Computed values

1. PdNiSi (space group P-62m), (11-21) surface plane, spin polarization neglected: r²SCAN specific surface energy 1.72 J/m2
2. Nb2NiTe4 (space group P-3m1), (0001) surface, no spin: r²SCAN+rVV10 specific surface energy 0.19 J/m2
3. Zr3Sb (space group Cmcm): r²SCAN+rVV10 formation energy per atom -0.54 eV atom⁻¹
4. FeTiP (space group P-62m), (11-21) surface plane: r²SCAN H adsorption energy (r2SCAN) -1.052 eV
5. Zn2Au2Ba (space group I4/mmm), (001) surface plane: r²SCAN+rVV10 work function φ 2.08 eV
6. In2CuCa (space group Cmcm): r²SCAN mass per unit volume 6.26 g/cm3, energy relative to the most stable decomposition products 39 meV per atom, cohesive energy of the solid 3.10 eV atom⁻¹, Fermi-level density of states 0.28 per eV per atom
7. Zn7Ba8LiAs8F8 (space group I-4m2): r²SCANh formation energy per atom -2.16 eV atom⁻¹
8. Y2BC2 (space group I4/mmm), (001) surface plane: r²SCAN+rVV10 work function φ 3.25 eV
9. Ti4Cu2In5 (space group I4/mmm): r²SCAN magnetic moment 0.00 μ_B/atom
10. Sb8Se3S9 (space group P-1), (001) surface plane: HSE06, as a correction to r²SCAN+rVV10 E_vac − E_VBM (HSE06) 5.52 eV, E_vac − E_C (HSE06) 3.89 eV
11. Ga8Ag3Ca3 (space group Immm), (011) surface plane: r²SCAN specific surface energy 0.95 J/m2
12. Al2InN3 (space group Cmc21), (100) surface plane: r²SCAN+rVV10 specific surface energy 2.23 J/m2